Crystal; Space group; Theory; Remark; Result
P63mc ZnO(11-20) on Fd-3m Si(110), fit 4; -; r2SCAN+rVV10; -; "ideal work of separation (W_sep) 2.31 J/m²; shortest film–substrate distance 1.68 Å; potential step due to the interface dipole -0.646 eV"
TaN(100)/ML α-In2Se3 (octahedral In down) junction; -; r2SCAN+rVV10 with HSE06 band edges; "the sheet didn't stay whole; this method failed a lab check: a barrier's change between two contacts, against spectra"; "electron injection barrier -0.290 eV; hole injection barrier 1.83 eV"
W/InP(110) contact; -; DFT (r2SCAN); -; energy per unit interface area 1.81 J/m²
PbS(110) deposited on InTaO4(110); -; r2SCAN+rVV10 with HSE06 band edges; -; "valence band step from InTaO4 to PbS 3.17 eV; conduction band step from InTaO4 to PbS -1.74 eV"
C2/m NbTe2(20-1) on Fm-3m AgBr(110), fit 2; -; r2SCAN+rVV10 with HSE06 band edges; this method failed a lab check: a barrier's change between two metals on one substrate; "electron injection barrier 1.27 eV; hole injection barrier 0.670 eV"
Nb2GaC(10-10)/YPO4(100); -; r2SCAN+rVV10; this method failed a lab check: work of separation; ideal work of separation (W_sep) 0.655 J/m²
BaTe3(001) deposited on Ge(100); -; r2SCAN+rVV10 with HSE06 band edges; -; "valence band step from Ge to BaTe3 -1.14 eV; conduction band step from Ge to BaTe3 -0.425 eV"
W5Si3(101)/CuBS2(101); -; r2SCAN+rVV10; -; "shortest film–substrate distance 2.33 Å; potential step due to the interface dipole 0.0903 eV"
PtGe2/Si(110) contact; -; DFT (r2SCAN); -; energy per unit interface area 0.227 J/m²
P31c Ge3N4(10-10) on I-42d AgGaS2(101); -; r2SCAN+rVV10; -; "ideal work of separation (W_sep) 1.17 J/m²; shortest film–substrate distance 2.08 Å; potential step due to the interface dipole -0.323 eV"
P-62m Pt2Ge(10-11) on P6/mmm LaZn5(11-21); -; r2SCAN+rVV10; -; "ideal work of separation (W_sep) 3.50 J/m²; shortest film–substrate distance 2.50 Å; contact potential difference 1.44 eV"
CaTiO3(010) deposited on hexagonal GaN(11-20); -; r2SCAN+rVV10 with HSE06 band edges; -; "valence band step from GaN to CaTiO3 -1.23 eV; conduction band step from GaN to CaTiO3 -0.508 eV"
Pt2Si(101) on top of Ca2GeO4(101); -; r2SCAN+rVV10 with HSE06 band edges; this method failed a lab check: a barrier's change between two metals on one substrate; "electron injection barrier 2.53 eV; hole injection barrier 2.92 eV"
AlGaAs (Al content 62.5%)/Ge heterostructure on a (110) Ge substrate; -; HSE06 with spin–orbit coupling; -; "valence band step from Ge to Al0.625Ga0.375As -0.994 eV; calculated E_g(Al0.625Ga0.375As) 1.95 eV; calculated E_g(Ge) 0.716 eV"
cubic ZrO2(111) deposited on hexagonal MoTe2(0001), lattice match 2; -; r2SCAN+rVV10 with HSE06 band edges; -; "valence band step from MoTe2 to ZrO2 -2.87 eV; conduction band step from MoTe2 to ZrO2 0.918 eV"
ordered Mg0.2Zn0.8Se; No. 82; hybrid DFT (HSE06); -; min[E_CB2(k) − E_CB1(k)] for k near the CBM (HSE06, up to 5 eV) 2.89 eV